{"formula": "Si substituting for Al at the (112)[1-10] symmetric tilt grain boundary in θ-CuAl2", "case": "substituting for Al 1.3 Å from the boundary plane, one solute atom per 0.83 nm²", "xc": "r²SCAN", "remark": "not checked against measurements", "ΔE_seg from a substitutional site in bulk CuAl2 (negative = attractive) [eV]": 0.04}